At the sX-LDA level, a (11$\bar{2}$0)-cut slab of AlZnPS (about 13 Å thick (on the ordered crystal's own axes), with Sb for the outermost P) shows a calculated smallest direct gap of 2.008 eV.
At the SevenNet-0 (machine-learned potential) level, Cr$_{Mo}$ (next to 4 S and 2 Se) in Mo$_3$Ta$_2$S$_5$Se$_5$ (No. 1) (1 in 6) (remark: doubtful: it includes the strain energy of another functional's geometry) shows a substitution energy of 1.13 eV.